| Crystal | Symmetry | Functional | Enthalpy of formation [eV atom⁻¹] |
|---|---|---|---|
| Ca4PrPd2Cd3 | P4/mmm | DFT (r2SCAN) | -0.48 |